Computed values

Si2H6 adsorbed on Si/Ti-terminated Ti5Si3(0001) | optB88-vdW//rev-vdW-DF2 (remark: the same calculation in rev-vdW-DF2 missed its lab check; the program warned about an electronic state) | adsorption energy (negative if bound) -2.42 eV | formation energy (against SiH4(g) and H2(g)) -2.29 eV
fluorinated (-111) facet of m-HfO2 carrying 18.3 F per square nanometre, reaction Hf(acac)2* + F* + Sn(acac)2(g) → Hf(acac)3* + SnF(acac)(g) at a top Hf atom (originally bonded to 6 F; already out on the surface, 6.3 Å from its lattice site), 1.31 nm² supercell with the surface rebuilt | r2SCAN+rVV10 (remark: not checked against measurements; crowded by its periodic images; the surface has many rebuilt forms, and lower ones may exist; the surface is metastable, as it has a lower form) | reaction energy of the ligand's uptake -0.29 eV
antipolar Pbca phase of HfO2 with 3.12% of anion sites occupied by N and 1.56% of O sites left vacant for charge compensation, lattice-matched to the (001) plane of the polar phase at 0% biaxial strain, in its own lowest-energy orientation, Hf32O61N2 supercell | HSE06 on r2SCAN+rVV10 geometries (remark: not checked against measurements) | energy relative to the polar Pca21 film -11.5 meV per formula unit
intermediate of the gas-phase ligand exchange Ir(hfac)(CO)2 + Si2H6 → IrH(CO)2 + CF3C(O)CHC(CF3)OSiH2SiH3, singlet, whose only reacting bonds are the old Ir-O and the new Ir-H; hfac: hexafluoroacetylacetonate | PBE0-D3(BJ)//ωB97X-D3(BJ) (remark: not checked against measurements) | enthalpy at 298 K relative to the separated reactants -46.2 kJ/mol
Si0.5Ge0.5(100)(2×1) with two H per dimer (one on each atom), etch step (*Ge)(*Si)(*SiH)GeH + H2O(g) → (*Ge)(*Si)GeH(OH) + *SiH2 (H2O breaking the Ge-Si dimer bond), at the Ge initially bonded to H (1.54 Å), Si (2.40 Å), Si (2.46 Å) and Ge (2.44 Å), breaking its 2.46 Å bond, 1.22 nm² cell | transition-state theory on HSE06-D3(BJ)//r2SCAN+rVV10 with a ωB97M-V cluster correction (remark: r2SCAN+rVV10 missed its lab check on barriers; one random arrangement of the alloy) | log10 of the rate of crossing the barrier in s⁻¹ (from the gas at 1 Torr, per free site, 25 °C) -21.4 | log10 of the rate of crossing the barrier in s⁻¹ (from the gas at 1 Torr, per free site, 250 °C) -10.9 | log10 of the rate of crossing the barrier in s⁻¹ (from the gas at 1 Torr, per free site, 600 °C) -5.2 | log10 of the rate constant of crossing the barrier in s⁻¹ (from the adsorbed state, 25 °C) -15.1 | log10 of the rate constant of crossing the barrier in s⁻¹ (from the adsorbed state, 250 °C) -3.5
amorphous HfO2 with 6.7 OH per nm², band of the O-H stretch of weakly hydrogen-bonded OH bonded to two Hf (the higher in wavenumber of 2 such; 2 modes per cell) at the reacting site after the step O-H* + HfCl4 → O-HfCl3* + HCl, 1.2 nm² cell | DFT-PBEsol (remark: such values missed their lab check in r2SCAN+rVV10; one small patch, and a learned potential made the glass; the product may have lower forms) | harmonic wavenumber (intensity-weighted mean) 3620 cm-1
gaseous PCl2(hmds), name: (bis(trimethylsilyl)amino)dichlorophosphine | B2GP-PLYP-D3(BJ)//ωB97X-D3(BJ) (remark: not checked against measurements) | vertical ionization energy 8.99 eV | adiabatic ionization energy 8.09 eV | adiabatic electron affinity 1.15 eV | anion vertical detachment energy 3.37 eV
zinc-blende gallium phosphide, Ce_Ga defect | DD-RSH-CAM (remark: less sure for a partly filled d or f shell; not checked against measurements) | transition level above valence band (+1/0) 0.37 eV | transition level below conduction band (+1/0) 1.94 eV
amorphous In-Zn mixed oxide with a molar In-to-Zn ratio of 1:1, O atom (bonded to 2 In and 2 Zn at 1.94 to 2.31 Å), undefected host, quenched structure no. 6 | DFT (r2SCAN) (remark: such values missed their lab check; a learned potential made the glass) | quadrupole coupling C_Q of ¹⁷O 3.35 MHz | field-gradient asymmetry η 0.57
Mo(110)-(2×1)-O, 0.5 ML O in threefold hollow sites, one impact of a neutral 50 eV Ar atom, incident at 75° from the normal, on a line that passes 1.74 Å from O 1.1 Å above the top and 1.92 Å from O 1.1 Å above the top, slab at 0 K | PBEsol on r2SCAN geometries (remark: not checked against measurements; one trajectory, not a mean) | lasting energy change (of the relaxed slab and whatever left it, at rest, over the untouched slab and the free projectile) 0.34 eV
amorphous Ga-Zn mixed oxide with a molar Ga-to-Zn ratio of 1:1, Ga atom (with a share of the trapped electrons; neighbours O at 1.84, 1.89 and 1.94 Å; nearest metal Ga at 2.47 Å; 4.33 Å from the defect) at interstitial H (charge -1; as a hydroxyl; nearest metals Zn at 2.4 Å, Zn at 2.5 Å, Ga at 2.6 Å, Zn at 2.7 Å and Ga at 2.9 Å) | LAK ΔSCF on r2SCAN geometries (remark: not checked against measurements; a learned potential made the glass; metals trap two of the electrons; without the cell's charged background, about 0.2 eV higher per unit of positive charge) | core-level Ga 2p binding-energy shift (relative to its element's mean in the defect-free film) -0.69 eV
bare rutile TiO2(110), ordered monolayer of the thiol C12H10S (R-SH → RS* + H*, R = biphenyl-4-yl, H* on a surface anion) | rev-vdW-DF2 (remark: not checked against measurements; sensitive to the slab's thickness; a small difference, which magnifies errors) | reaction energy per added molecule (on going from 2.61 to 3.49 per nm², negative if favourable) -0.9 eV